Computed values

| Formula | Space group | System | Theory | Remark | Result |
|---|---|---|---|---|---|
| FeAl$_3$ | No. 136 | - | r²SCAN | - | mean optical dielectric constant 21.18 |
| AgF | No. 194 | - | HSE06+SOC | - | intrinsic carrier density at 900 K 3.4e+16 per cm³ |
| BaIrIn$_4$ | No. 51 | holes | r²SCAN+SOC | The undoped crystal's own electrons and holes change the coefficient by 10 μV/K or more up to 10²⁰ per cm³ at 300 K, up to 10²¹ at 600 K and up to 10²¹ at 900 K, and the second set's often at heavier doping and lower temperature too. Those values hang on the overlap, and on giving electrons and holes the same relaxation time. HSE06 gives these bands no gap | thermopower at 300 K for a doping level of 1e+18 cm⁻³ 7 μV/K; thermopower at 300 K for a doping level of 1e+19 cm⁻³ 7 μV/K; thermopower at 300 K for a doping level of 1e+20 cm⁻³ 7 μV/K; thermopower at 300 K for a doping level of 1e+21 cm⁻³ 6 μV/K |
| WMoTeSeS$_2$ | No. 156 | at 600 K | r²SCAN+rVV10 | - | median free path ℓ of the phonons that carry heat 82 nm; median group velocity of heat-carrying phonons 2.7 km s⁻¹; median relaxation time τ of the heat carriers 19 ps |
| LiNbO3-type MnTiO$_3$ | - | - | r²SCAN+U and HSE06 | - | maximum longitudinal piezoelectric modulus e 3.43 C/m²; longitudinal piezoelectric d constant maximised over direction 23.0 pC/N; highest shear-mode piezoelectric charge coefficient 44.1 pC/N; magnitude of the hydrostatic piezoelectric coefficient d$_h$ 12.1 pC/N; maximum longitudinal g coefficient 68.4 mV m/N; maximum k_t² 17.3 % |
| Ag3TaSe2S2 | Cmm2 | electrons | r²SCAN+SOC | - | thermopower at 900 K for a doping level of 1e+18 cm⁻³ -742 μV/K; thermopower at 900 K for a doping level of 1e+19 cm⁻³ -543 μV/K; thermopower at 900 K for a doping level of 1e+20 cm⁻³ -345 μV/K; thermopower at 900 K for a doping level of 1e+21 cm⁻³ -147 μV/K |
| Ag2HgGeSeS3 | Cm | - | r²SCAN | - | stiffness coefficient c$_{44}$ 21.4 GPa; stiffness coefficient c$_{55}$ 17.6 GPa; stiffness coefficient c$_{66}$ 8.9 GPa; stiffness coefficient c$_{15}$ 0.7 GPa; stiffness coefficient c$_{25}$ 2.4 GPa; stiffness coefficient c$_{35}$ 1.6 GPa |
| BiIn$_2$RuO$_8$ | No. 65 | - | r²SCAN | without LO-TO splitting | highest optical phonon frequency at Γ 738 cm^-1 |
| Fe2Co3Ge | P-3m1 | at 300 K | r²SCAN | metallic, and in good metals electrons carry most of the heat; the lattice part leaves out scattering by electrons, so may be too high | κ$_{ph}$ 32 W/(m·K); k$_L$ (no isotope scattering) 34 W/(m·K); κ$_L$ at 100 nm grain size 23 W/(m·K); lattice component of thermal diffusivity 9.8 mm²/s; C$_V$ 3.25 MJ/(m³ K); specific-heat-weighted anharmonic phonon linewidth in percent of frequency 0.34 |
| LaSi$_3$N$_5$ | No. 19 | at 600 K | r²SCAN | - | cubic-to-harmonic force ratio in percent at classical thermal displacements 17; percent 4-phonon contribution to τ⁻¹ of heat-carrying phonons 8; coherence contribution to lattice thermal conductivity in percent 21 |
| BaZnTe2O7 | Ama2 | holes | HSE06+SOC | - | thermopower at 300 K for a doping level of 1e+18 cm⁻³ 632 μV/K; thermopower at 300 K for a doping level of 1e+19 cm⁻³ 434 μV/K; thermopower at 300 K for a doping level of 1e+20 cm⁻³ 240 μV/K; thermopower at 300 K for a doping level of 1e+21 cm⁻³ 81 μV/K |
| Pr2Cu2O5 | Pbam | - | r²SCAN | - | vibrational Helmholtz energy A$_{vib}$ at 50 K 53 meV atom⁻¹; vibrational Helmholtz energy A$_{vib}$ at 100 K 51 meV atom⁻¹; vibrational Helmholtz energy A$_{vib}$ at 200 K 40 meV atom⁻¹; vibrational Helmholtz energy A$_{vib}$ at 298 K 19 meV atom⁻¹; vibrational Helmholtz energy A$_{vib}$ at 600 K -81 meV atom⁻¹; vibrational Helmholtz energy A$_{vib}$ at 1000 K -272 meV atom⁻¹ |